When SnGeO4 (Cmmm) (+3% biaxial strain in the (010) plane) is calculated with PBE, the average volume per atom is 11.8 Å^3/atom. We ran PBE on Pd4Ni3Cu6Ga (R3) and found that its net magnetization is 0.00 μB per atom. We ran PBEsol on Zr4CAs4 (I4/mmm) and found that its length of lattice vector a is 4.639 angstrom, its length of lattice vector c is 21.56 angstrom, its ρ is 4.843 g/cc, its mean NN distance is 2.505 angstrom, its distance from zirconium to the closest atom in its first coordination shell is 2.320 angstrom and its largest Zr–ligand distance in the first coordination shell is 2.612 angstrom. We ran r²SCAN on rock-salt ZrN (Fm-3m) and found that its average DOS within approximately ±0.2 eV of the Fermi level is 0.323 states/eV per atom and its ⟨v_F⟩ is 10.48 10⁵ m/s. When InAl2PAs2 (I-4m2) (at a pressure of 0.5 GPa) is calculated with GLLB-SC, the hole effective mass m_h* harmonically averaged over directions is 0.262 m_0. We ran PBEsol on MnFe2Pd4Ni5 (P4mm) ((110) in-plane biaxial strain of -2.4%) and found that its average DOS within approximately ±0.4 eV of the Fermi level is 0.852 states/eV per atom, its spin polarization ratio near the Fermi energy is -39.64 %, its largest local spin magnetic moment μ_spin is 3.451 Bohr magnetons and its mean in-plane normal stress in the tension-positive convention is -9.239 GPa. When ScGaN2 (R-3m) (+1% (0001) biaxial strain, out-of-plane dimension fixed) is calculated with LDA, the calculated energy band gap is 1.37 eV. When Al4PAs2Sb (Pmm2) (on the lattice of Ga4PAs2Sb) is calculated with PBEsol (remark: without LO-TO splitting), the top zone-centre optical mode is 421 1/cm. When ScGe2SbTe5 (P3m1) (+1.5% (0001) biaxial strain, out-of-plane dimension fixed) is calculated with LDA, the hole effective mass m_h* harmonically averaged over directions is 0.178 m_0. When a two-dimensional (2D) nanosheet of CdI2 is calculated with PBE, the lowest zone-center optical phonon frequency (negative if imaginary) is 44.72 1/cm. When Ga4AsP3 (P-43m) (+2.4% axial strain in the [110] direction) is calculated with PBE+D4, the average volume per atom is 21.1 Å^3/atom. We ran r2SCAN+D3(BJ)-ATM on HfTiO4 (Pmc21) ((100) in-plane biaxial strain of +0.75%) and found that its calculated direct gap E_g,dir is 3.502 eV. When bct Sn (I4/mmm) (ε = -3.6% along [100], all other strain components zero) is calculated with LDA, the calculated energy band gap is 0.00 eV. Measurements on unstrained Sn (α, Fd-3m) find a band gap of 0.0 eV (300 K). When Co3Fe (C2/m) is calculated with SevenNet-0 (machine-learned potential) (remark: without LO-TO splitting), the top zone-centre optical mode is 251 1/cm. We ran PBE on GeSi3 (Cm) (ε = +2% along [001], all other strain components zero) and found that its hole effective mass m_h* harmonically averaged over directions is 0.255 m_0, its E_strain is 3.599 meV atom⁻¹ and its uniaxial stress (tension positive) is 2.472 GPa. We ran SevenNet-0+D3(BJ) (machine-learned potential) on B2NP (Cm) (-1.2% axial strain in the [001] direction) and found that its average volume per atom is 9.1 Å^3/atom.